{"compound": "amorphous SiO2 surface bearing 4.1 OH groups per nm²", "system": "inhibitor layer of (dimethylamino)dimethyl(octyl)silane (bound by SiMe2(nOct)(NMe2) + H* → SiC10H23* + C2H7N), grafting density 0.7 molecules/nm², 1.45 nm² simulation cell", "method": "r²SCAN+rVV10", "remark": "one patch of a glass that a learned potential made; the slab has a lower form", "highest occupied level of the slab (relative to vacuum) [eV]": -6.92, "lowest unoccupied level of the slab (relative to vacuum) [eV]": -1.79}
{"compound": "added Ca atom in a-Al2O3", "system": "charge state +2, averaged over cells", "method": "HSE06 on r²SCAN geometries", "remark": "not checked against measurements; a learned potential made the glass; may be too low, as a lower state was found", "barrier to migrate 10 Å from its lowest site [eV]": 3.95}
{"compound": "amorphous InGaZnO4 bearing 6.9 OH groups per square nanometer", "system": "C atom (in C6H15O3Si; bonded to 3 H and C; one of 3 alike) of the adsorbed product of the step O-H* + Si(OEt)4 → O-Si(OEt)3* + EtOH, at a coverage of 0.86/nm²", "method": "PBEsol ΔSCF on r²SCAN+rVV10 geometries", "remark": "its lab check passed, but had no case like this; one small patch, and a learned potential made the glass; the surface is metastable, as it has a lower form; the product may have lower forms", "core-level C 1s binding energy (from the vacuum level of the adsorbate-free surface, calibrated to one measured line) [eV]": 289.65}
{"compound": "monoclinic HfO2", "space_group": "P21/c", "system": "N on O's site next to Si on Hf's site, in its lowest form at each charge", "method": "HSE", "remark": "its two charges lie on unlike sites or axes; not checked against measurements", "transition level above valence band (+2/-1) [eV]": 2.18, "pressure coefficient of the transition level's height above the valence band (+2/-1) [meV/GPa]": 0, "pressure coefficient of the transition level's depth below the conduction band (+2/-1) [meV/GPa]": 0}
{"compound": "CSL Σ=3 asymmetric tilt boundary in fcc Cu, with (55-1) of one grain facing (117) of the other and a common [1-10] tilt axis", "method": "r²SCAN", "shortest Cu-Cu distance [Å]": 2.42}
{"compound": "CH4* → CH3* + H* on Rh(111) precovered with 4.0 CHC/nm²", "system": "surface cell area 1.01 nm²", "method": "harmonic transition-state theory on rev-vdW-DF2", "remark": "this method missed its lab check on clean surfaces' barriers; the surface itself rearranges; the layer rearranges into a lower form than its reference", "log10 of the forward rate constant in s⁻¹ (200 °C)": 3.2, "log10 of the forward rate constant in s⁻¹ (300 °C)": 4.4, "log10 of the forward rate constant in s⁻¹ (400 °C)": 5.2, "log10 of the backward rate constant in s⁻¹ (300 °C, per site at unit coverages)": 7.9, "log10 of the reaction probability per collision from the gas (300 °C, if the layer doesn't block it)": -6.5}
{"compound": "Ge_Ni defect 0.3 Å beneath the Ni/Si-terminated (111) surface of NiSi", "system": "axis convention b < a < c", "method": "rev-vdW-DF2", "remark": "this method missed its lab check on pure metals", "substitution energy (Ge taken from solid Ge, Ni returned to ferromagnetic solid Ni) [eV]": 1.09, "segregation energy (from the like site 4.0 Å deep, negative if this site is favored) [eV]": -1.86}
{"compound": "clean RuAl(110)", "system": "Ta atom (in C8H24N4Ta; bonded to 4 N, and to 2 Ru and 2 Al of the surface) of reacted Ta(NMe2)5 (split into C8H24N4Ta (on Al and Ru), C2H5N (on Al and Ru) and H (on Ru)), at a coverage of 1.00/nm²", "method": "RPBE ΔSCF on r²SCAN+rVV10 geometries", "remark": "not checked against measurements; other products may be lower; less sure for a transition metal in a compound", "core-level Ta 4f7/2 binding-energy shift (relative to Ta bonded to 5 N in gaseous Ta(NMe2)5, after adding the adsorbate-free surface's work function) [eV]": -0.70}